Computed values

1. SrIrCuGa [R3m]: r²SCAN V$_{zz}$(Ir) 22.5 ×10²¹ V/m², EFG asymmetry parameter η at the Ir site 0.00
2. CaLaRhAu [Amm2]: r²SCAN V$_{zz}$(La) 2.13 ×10²¹ V/m², EFG asymmetry parameter η at the La site 0.05
3. Na$_{2}$OsBr$_{6}$ [P2$_{1}$/c]: r2SCAN+rVV10 V$_{zz}$(Os) 34.2 ×10²¹ V/m², EFG asymmetry parameter η at the Os site 0.16
4. Ni$_{6}$Rh$_{2}$Pt [C2/m]: r²SCAN V$_{zz}$(Pt) 5.70 ×10²¹ V/m², EFG asymmetry parameter η at the Pt site 0.44
5. ZrIr$_{4}$Zn$_{2}$Ge [P4/mmm]: r²SCAN V$_{zz}$(Ir) 10.6 ×10²¹ V/m², EFG asymmetry parameter η at the Ir site 0.41
6. HgIn$_{2}$Te$_{2}$ [P2$_{1}$/m]: r2SCAN+rVV10 V$_{zz}$(Hg) 22.7 ×10²¹ V/m², EFG asymmetry parameter η at the Hg site 0.46, magnitude of the Hg quadrupole coupling constant 213 MHz, position of the highest-frequency peak in the mercury NQR spectrum 110 MHz
7. CeHgV2O8 [I-4m2]: r²SCAN V$_{zz}$(Hg) 12.5 ×10²¹ V/m², EFG asymmetry parameter η at the Hg site 0.00, magnitude of the Hg quadrupole coupling constant 117 MHz, position of the highest-frequency peak in the mercury NQR spectrum 58.3 MHz
8. Pd$_{4}$Pt$_{4}$Au [I4/mmm]: r²SCAN V$_{zz}$(Au) -1.32 ×10²¹ V/m², EFG asymmetry parameter η at the Au site 0.00, magnitude of the Au quadrupole coupling constant 17.5 MHz, position of the highest-frequency peak in the gold NQR spectrum 8.73 MHz
9. Ba$_{5}$Pt$_{2}$ [C2/c]: r²SCAN V$_{zz}$(Pt) -13.3 ×10²¹ V/m², EFG asymmetry parameter η at the Pt site 0.77
10. VRh6Ir [P4/mmm]: r²SCAN V$_{zz}$(Ir) 4.42 ×10²¹ V/m², EFG asymmetry parameter η at the Ir site 0.00
11. Ba3Sr2In2 [R-3m]: r²SCAN V$_{zz}$(Sr) 0.87 ×10²¹ V/m², EFG asymmetry parameter η at the Sr site 0.00, magnitude of the Sr quadrupole coupling constant 6.43 MHz, position of the highest-frequency peak in the strontium NQR spectrum 1.07 MHz, V$_{zz}$(In) -0.47 ×10²¹ V/m²
12. Ba6AuN [P-31m]: r2SCAN+rVV10 V$_{zz}$(Au) 25.3 ×10²¹ V/m², EFG asymmetry parameter η at the Au site 0.00
13. AuZn5Ga2 [Cm]: r²SCAN V$_{zz}$(Au) 25.5 ×10²¹ V/m², EFG asymmetry parameter η at the Au site 0.27, magnitude of the Au quadrupole coupling constant 337 MHz, position of the highest-frequency peak in the gold NQR spectrum 171 MHz
14. HgBe$_{2}$In$_{2}$Cl$_{6}$ [P-1]: r2SCAN+rVV10 V$_{zz}$(In) -5.47 ×10²¹ V/m²
15. Mg4PtGa3 [Pmm2]: r²SCAN V$_{zz}$(Pt) 11.0 ×10²¹ V/m², EFG asymmetry parameter η at the Pt site 0.23
16. 2H-gold: r²SCAN V$_{zz}$(Au) 1.73 ×10²¹ V/m², EFG asymmetry parameter η at the Au site 0.18, magnitude of the Au quadrupole coupling constant 22.9 MHz, position of the highest-frequency peak in the gold NQR spectrum 11.5 MHz